Calculated properties

PBE0-D3(BJ)//ωB97X-D3(BJ) predicts that the gas-phase dissociative electron attachment e⁻ + SiHMe2 → SiMe2⁻ + H (remark: not checked against measurements) has a thermochemical threshold Eth(0 K) of 2.34 eV.

ωB97M-V//ωB97X-D3(BJ) gives the gas-phase ion-pair formation e⁻ + HfF(NMe2)3 → Hf(NMe2)3⁺ + F⁻ + e⁻ (remark: not checked against measurements) a thermochemical threshold Eth(0 K) of 9.04 eV.

B2GP-PLYP-D3(BJ)//ωB97X-D3(BJ) predicts that the gas-phase dissociative electron attachment e⁻ + PCl2(OiPr) → PCl(OiPr) + Cl⁻ (remark: not checked against measurements) has a thermochemical threshold Eth(0 K) of -0.01 eV.

ωB97M-V//ωB97X-D3(BJ) predicts that the gas-phase dissociative ionization e⁻ + CH2FCH=CH2 → C2H3⁺ + CH2F + 2 e⁻ (parent molecule: 3-fluoropropene) has a thermochemical threshold Eth(0 K) of 12.80 eV.

CCSD(T)//ωB97X-D3(BJ) predicts that the H⁻ + Ga(AsH₃)⁺ ion-pair channel of gas-phase GaH(AsH₃) under electron impact (remark: not checked against measurements) has a thermochemical threshold Eth(0 K) of 7.51 eV.

CCSD(T)//ωB97X-D3(BJ) gives the gas-phase dissociative electron attachment e⁻ + SbH2(vinyl) → SbH(vinyl)⁻ + H (remark: not checked against measurements) a thermochemical threshold Eth(0 K) of 1.39 eV.

B2GP-PLYP-D3(BJ)//ωB97X-D3(BJ) gives the gas-phase dissociative ionization e⁻ + MgHEt → MgEt + H⁺ + 2 e⁻ (remark: not checked against measurements) a thermochemical threshold Eth(0 K) of 16.39 eV.

ωB97M-V//ωB97X-D3(BJ) gives the gas-phase dissociative ionization e⁻ + SnMe3(CH2Ph) → SnMe2(CH2Ph)⁺ + CH3 + 2 e⁻ (remark: not checked against measurements) a thermochemical threshold Eth(0 K) of 8.99 eV.